DFT results

Ca₂Cu₂Ga(211) slab (Immm) by GGA-PBEsol => WF 3.27 eV
Y₂Zn₃(010) slab (Cmcm) by r²SCAN => WF 2.93 eV
Nb₂CI₂(0001) slab (P3̄m1) by r2SCAN+D4 => WF 3.88 eV
NiPd₂Te₂(401̄) slab (P2₁/m), no spin by r²SCAN => WF 4.71 eV
MgPt₂Al(221) slab (Fm3̄m) by r²SCAN => WF 4.24 eV
TiCr₂(107) slab (I4/mmm) by r²SCAN => WF 3.81 eV
PmAl₃(101̄1) slab (P6₃/mmc) by r²SCAN => WF 4.00 eV
SrPd5 (P6/mmm), (20-21) surface by r²SCAN => WF 3.97 eV
Ta₅Re₂Se₂(001) slab (I4/mmm) by rev-vdW-DF2 => WF 4.52 eV
Hf₅Ru₈In₅(110) slab (I4/m) by r²SCAN => WF 3.83 eV
Fe₃Pt(111) slab (Pm3̄n) by r2SCAN+rVV10 => WF 4.34 eV
NbAs(110) slab (I4₁md) by r2SCAN+rVV10 => WF 4.04 eV
SrYCu₄(001) slab (C2/m) by r²SCAN => WF 2.30 eV
Pr₃Sm₂Ge₃(112̄2) slab (P6₃/mcm) by GGA-PBEsol => WF 3.25 eV
CaNiIr (Imma), (001) surface, no spin by GGA-PBEsol => WF 3.35 eV
auricupride (Cu₃Au), (110) facet by r²SCAN => WF 4.60 eV